First-principles data

Compound & System & Method & Remark & Result \\
\hline
CH$_{3}$C(ads) → CH$_{3}$(ads) + C(ads) on Ru(10$\bar{1}$1) & - & RPBE//rev-vdW-DF2 & not checked against measurements & reaction energy for separately adsorbed reactants and products 0.11 eV \\
decomposition of surface-bound Mo(C$_{2}$H$_{5}$)I$_{3}$ to surface-bound Mo(C$_{2}$H$_{4}$)I$_{3}$ and hydrogen adatom on Mo(110) & - & rev-vdW-DF2 & this method puts whole depositions too far uphill & reaction energy for separately adsorbed reactants and products -0.72 eV \\
dried amorphous SiO2, with strained, exposed Si and 1.4 free OH per nm² & reaction SnCl4 → SnCl3* + Cl*, 1.45 nm² cell & HSE06-D3(BJ)//r2SCAN+rVV10 & not checked against measurements; one patch of a glass that a learned potential made; the slab has a lower form & reaction energy from the separated reactants to the adsorbed products -1.40 eV \\
surface reaction CH2CHC(O)CHCC* + O* ⟶ CHCHC(O)CHCC* + OH* on the Rh(211) slab & - & rev-vdW-DF2 & not checked against measurements & reaction energy for separately adsorbed reactants and products -0.01 eV \\
SiH* → H* + Si* on Cu(111) & - & rev-vdW-DF2 & not checked against measurements & reaction energy for separately adsorbed reactants and products 0.19 eV \\
Ir–CH$_{2}$CHCHCH$_{2}$ bond cleavage in adsorbed Ir(CH$_{2}$CHCHCH$_{2}$), giving Ir* + CH$_{2}$CHCHCH$_{2}$*, on Ir(111) & - & rev-vdW-DF2 & this method puts whole depositions too far uphill & reaction energy for separately adsorbed reactants and products 0.42 eV \\
pristine C54-TiSi$_{2}$(001) & reaction HfCp2Me2 → Hf(C5H5)2Me* + Me* (with further changes of bonds; HfCp2Me2 = bis(cyclopentadienyl)dimethylhafnium), 1.57 nm² surface unit cell & r2SCAN+rVV10 & not checked against measurements; other bonds change too; the slab has a lower form & reaction energy from the separated reactants to the adsorbed products -1.21 eV \\
decomposition of adsorbed C$_{2}$H$_{5}$ to adsorbed C$_{2}$H$_{4}$ and adsorbed H on the silicon-terminated (10$\bar{1}$1) face of hexagonal MoSi$_{2}$ & - & r2SCAN+rVV10//rev-vdW-DF2 & not checked against measurements & reaction energy for separately adsorbed reactants and products -0.24 eV \\
a-HfO$_{2}$ (6.7 OH/nm²) & reaction O-H* + Hf(MeCp)2Me(OMe) → O-Hf(MeCp)2(OMe)* + CH4 (Hf(MeCp)2Me(OMe) = methoxo(methyl)bis(methylcyclopentadienyl)hafnium) at a full inhibitor layer of butylphosphonic acid (bound by BuPO3H2 + OH* → PC4H10O3* + H2O; 3.3 per nm²), 1.19 nm² surface unit cell & ωB97M-V//r2SCAN+rVV10 & not checked against measurements; a spectator ligand has slipped on or left its metal; one patch of a glass that a learned potential made & reaction energy from the separated reactants to the adsorbed products -0.02 eV \\
otherwise H-terminated Si(110) & reaction GeH3* → GeH* + H2(g) (elimination from an adsorbed fragment; the group's H leaves with one of its own H atoms) at two bonded surface atoms (Si-GeH3 and Si-H), surface cell area 1.25 nm² & HSE06-D3(BJ)//r2SCAN+rVV10 & not checked against measurements; the surface rearranged as it relaxed & E$_{rxn}$ to fully separated products 1.39 eV; ΔE(ads. products), pre-desorption reaction energy 1.25 eV; E$_{des}$ of the gaseous product 0.14 eV \\